crystal & symmetry & case & functional & result \\
\hline
ZrIr$_2$Ga intermetallic & I4/mmm & - & PET-OMat-S (machine-learned potential) & lowest optical phonon at the zone centre (negative if imaginary) 116.8 cm⁻¹ \\
Tl2AsBi & I-42d & - & PET-OMAD-S (machine-learned potential) & formation energy 0.2 eV/atom \\
Sn$_2$Cd$_2$STe$_2$Se & Pm & on the lattice of Sn2Ge2STe2Se & r²SCAN+rVV10 & lowest optical phonon at the zone centre (negative if imaginary) 22.53 cm⁻¹ \\
CSi3 & P-3m1 & - & r2SCAN meta-GGA & volume 15 Å³/atom \\